DFT (PBEsol) predicts that YAgSSe [#4] (pressurized to 4 GPa) has a directional harmonic mean hole mass ⟨1/mh*⟩⁻¹ of 0.435 mₑ.
r2SCAN meta-GGA gives CaHgPH [#186] a directional harmonic mean hole mass ⟨1/mh*⟩⁻¹ of 0.422 mₑ.
DFT-LDA predicts that SiCl4 [#217] (pressurized to 0.5 GPa) has a directional harmonic mean hole mass ⟨1/mh*⟩⁻¹ of 1.519 mₑ.
DFT-LDA gives C10H9BrClNO2 [#4] (pressurized to 2 GPa) (remark: doubtful) a directional harmonic mean hole mass ⟨1/mh*⟩⁻¹ of 4.870 mₑ.